Simulation summary

| Crystal | Space group | Case | Theory | Sn isomer shift relative to CaSnO3 or SnO2 [mm/s] | Sn quadrupole splitting [mm/s] | Principal component of the electric field gradient at the tin site [×10²¹ V/m²] | EFG asymmetry parameter η at the Sn site |
|---|---|---|---|---|---|---|---|
| Ca2ZnSn | Amm2 | 119Sn Mössbauer spectrum | DFT (r2SCAN) | 1.86 | -0.71 | 7.97 | 0.68 |